DFT results

H2Na2OS in Pm | DFT (PBE) | Na-site bond distance averaged over the first neighbor shell 2.336 angstrom